- an In vacancy near the interface of Al2O3 on As-terminated In0.5Ga0.5As(001), 8.4 Å into the In0.5Ga0.5As from interface 2, the lower As-terminated (001) face of In0.5Ga0.5As against Al2O3, at a site bonded to 4 As: DFT-HSE06 (remark: one site in one model; one charge is only metastable; the defect moves or rebonds away from this site; not converged with the cell's size; this method missed its lab check; includes rebonding) vertical transition level relative to the valence band maximum of In0.5Ga0.5As, q = +1 → 0 0.93 eV, Franck-Condon relaxation energy in charge state 0 after the vertical transition from +1 0.19 eV, vertical transition level relative to the valence band maximum of In0.5Ga0.5As, q = 0 → +1 0.12 eV, Franck-Condon relaxation energy in charge state +1 after the vertical transition from 0 0.62 eV, ΔQ = (Σ mi ΔR_i²)^½ between charge states +1 and 0 35.5 amu^½ Å